{"formula": "Cd₅Mg₂STe₆", "sg": "R3m", "xc": "r2SCAN", "remark": "without LO-TO splitting", "highest zone-center phonon frequency [cm⁻¹]": 361}
{"formula": "CaAgMgSi2", "sg": "I-4m2", "xc": "MACE-MPA-0 (machine-learned potential)", "remark": "without LO-TO splitting", "highest zone-center phonon frequency [cm⁻¹]": 416}
{"formula": "AuPd₂Zn₃", "sg": "P4/mmm", "case": "(001) plane strained biaxially by +1.5%", "xc": "PET-OMAD-S (machine-learned potential)", "remark": "without LO-TO splitting", "highest zone-center phonon frequency [cm⁻¹]": 199}
{"formula": "InLuSe₂", "sg": "R3m", "case": "under biaxial strain of +1% in the (0001) plane, other dimensions fixed", "xc": "PET-MAD-S 1.6 (machine-learned potential)", "remark": "without LO-TO splitting", "highest zone-center phonon frequency [cm⁻¹]": 164}
{"formula": "AgMg₆Zn", "sg": "I4/mmm", "xc": "PBEsol", "remark": "without LO-TO splitting", "highest zone-center phonon frequency [cm⁻¹]": 243}
{"formula": "BGaIn₂Sb₄", "sg": "Pmm2", "xc": "PBEsol", "remark": "without LO-TO splitting", "highest zone-center phonon frequency [cm⁻¹]": 496}
{"formula": "Co₂Ga₂Ge", "sg": "P3̄m1", "xc": "r2SCAN", "remark": "without LO-TO splitting", "highest zone-center phonon frequency [cm⁻¹]": 283}
{"formula": "Cs3SbTe3", "sg": "R3m", "xc": "MACE-MPA-0 (machine-learned potential)", "remark": "without LO-TO splitting", "highest zone-center phonon frequency [cm⁻¹]": 150}
{"formula": "CrMo₃TaZr", "sg": "R3m", "xc": "r2SCAN", "remark": "without LO-TO splitting", "highest zone-center phonon frequency [cm⁻¹]": 356}
{"formula": "CrS", "sg": "P63/mmc", "case": "on the lattice of CrSe", "xc": "HSE06", "remark": "without LO-TO splitting", "highest zone-center phonon frequency [cm⁻¹]": 243}
{"formula": "L10 FePt", "case": "ε_[100] = +1%, uniaxial", "xc": "r2SCAN", "remark": "without LO-TO splitting", "highest zone-center phonon frequency [cm⁻¹]": 238}
{"formula": "Mo₃Ni₂", "sg": "C2/m", "case": "using the Fe₃Ni₂ cell parameters", "xc": "r2SCAN", "remark": "without LO-TO splitting", "highest zone-center phonon frequency [cm⁻¹]": 384}
{"formula": "Br₄Cs₄FrH", "sg": "I4/m", "case": "ε_[100] = +1.5%, uniaxial", "xc": "PBEsol", "remark": "without LO-TO splitting", "highest zone-center phonon frequency [cm⁻¹]": 395}
{"formula": "Hg₂Pd₃", "sg": "C2/m", "xc": "r2SCAN", "remark": "without LO-TO splitting", "highest zone-center phonon frequency [cm⁻¹]": 165}
{"formula": "As₃Ga₂In₂P", "sg": "P3m1", "xc": "LDA", "remark": "without LO-TO splitting", "highest zone-center phonon frequency [cm⁻¹]": 330}
{"formula": "Sb3Ga2N4As", "sg": "R3m", "case": "on the lattice of In3Ga2N4As", "xc": "r2SCAN", "remark": "without LO-TO splitting", "highest zone-center phonon frequency [cm⁻¹]": 596}